First-principles data

transition-state theory on PBEsol predicts that one Mn adatom at the triangular-microfaceted B step of the Rh(111) surface (remark: the same calculation in r2SCAN+rVV10 missed its lab check on barriers) has a rate constant k(25 °C) per path for descent of the step by hopping of 31 s⁻¹, a rate constant k(100 °C) per path for descent of the step by hopping of 4800 s⁻¹, a rate constant k(250 °C) per path for descent of the step by hopping of 1.5e+06 s⁻¹ and a rate constant k(400 °C) per path for descent of the step by hopping of 3.5e+07 s⁻¹.
transition-state theory on r2SCAN+rVV10 with RPBE's prefactor gives a single Ru atom adsorbed at a close-packed step of Ni(100) (remark: this method missed its lab check on barriers; the adatom is metastable, as it's lower once it enters or rearranges the surface) a rate constant k(25 °C) per path for descent of the step by hopping of 9.6e-13 s⁻¹, a rate constant k(100 °C) per path for descent of the step by hopping of 8.1e-08 s⁻¹, a rate constant k(250 °C) per path for descent of the step by hopping of 0.033 s⁻¹ and a rate constant k(400 °C) per path for descent of the step by hopping of 42 s⁻¹.
transition-state theory on PBEsol gives an isolated Hf adatom at the A-type step (square microfacet) of Ti(0001) (remark: the same calculation in r2SCAN+rVV10 missed its lab check on barriers; the program warned about an electronic state) a rate constant k(25 °C) per path for descent of the step by hopping of 2.4e-16 s⁻¹, a rate constant k(100 °C) per path for descent of the step by hopping of 8.6e-11 s⁻¹, a rate constant k(250 °C) per path for descent of the step by hopping of 0.00019 s⁻¹ and a rate constant k(400 °C) per path for descent of the step by hopping of 0.60 s⁻¹.
transition-state theory on r2SCAN+rVV10 gives an isolated Cu adatom at the A-type step (square microfacet) of Mg(0001) (remark: this method missed its lab check on barriers; the adatom is metastable, as it's lower once it enters or rearranges the surface) a rate constant k(25 °C) per path for descent of the step by hopping of 2.8e+06 s⁻¹, a rate constant k(100 °C) per path for descent of the step by hopping of 4.4e+07 s⁻¹, a rate constant k(250 °C) per path for descent of the step by hopping of 1e+09 s⁻¹ and a rate constant k(400 °C) per path for descent of the step by hopping of 5.8e+09 s⁻¹.
transition-state theory on PBEsol predicts that a single Sn adatom at a B step (with a triangular microfacet) of Pt(111) (remark: the same calculation in r2SCAN+rVV10 missed its lab check on barriers) has a rate constant k(25 °C) per path for descent of the step by hopping of 76000 s⁻¹, a rate constant k(100 °C) per path for descent of the step by hopping of 2.2e+06 s⁻¹, a rate constant k(250 °C) per path for descent of the step by hopping of 1e+08 s⁻¹ and a rate constant k(400 °C) per path for descent of the step by hopping of 8.7e+08 s⁻¹.
transition-state theory on RPBE with PBEsol's prefactor gives an isolated Al adatom at the A-type step (square microfacet) of Zr(0001) (remark: the same calculation in r2SCAN+rVV10 missed its lab check on barriers; the program warned about an electronic state; the slab's magnetism may be an artefact) a rate constant k(25 °C) per path for descent of the step by hopping of 2.2e-06 s⁻¹, a rate constant k(100 °C) per path for descent of the step by hopping of 0.011 s⁻¹, a rate constant k(250 °C) per path for descent of the step by hopping of 180 s⁻¹ and a rate constant k(400 °C) per path for descent of the step by hopping of 38000 s⁻¹.
transition-state theory on RPBE with r2SCAN+rVV10's prefactor predicts that a single Ni adatom at a B step (with a triangular microfacet) of Os(0001) (remark: the same calculation in r2SCAN+rVV10 missed its lab check on barriers) has a rate constant k(25 °C) per path for descent of the step by hopping of 570000 s⁻¹, a rate constant k(100 °C) per path for descent of the step by hopping of 1.2e+07 s⁻¹, a rate constant k(250 °C) per path for descent of the step by hopping of 4.1e+08 s⁻¹ and a rate constant k(400 °C) per path for descent of the step by hopping of 2.8e+09 s⁻¹.
transition-state theory on PBEsol with r2SCAN+rVV10's prefactor predicts that a single Zn adatom at a close-packed step of Ag(100) (remark: the same calculation in r2SCAN+rVV10 missed its lab check on barriers) has a rate constant k(25 °C) per path for descent of the step by hopping of 32000 s⁻¹, a rate constant k(100 °C) per path for descent of the step by hopping of 1.4e+06 s⁻¹, a rate constant k(250 °C) per path for descent of the step by hopping of 1.1e+08 s⁻¹ and a rate constant k(400 °C) per path for descent of the step by hopping of 1.2e+09 s⁻¹.
transition-state theory on r2SCAN+rVV10 predicts that a single Ir adatom at a close-packed step of W(110) (remark: this method missed its lab check on barriers; the slab's magnetism may be an artefact) has a rate constant k(25 °C) per path for descent of the step by hopping of 2.2e-10 s⁻¹ and a rate constant k(100 °C) per path for descent of the step by hopping of 5e-06 s⁻¹.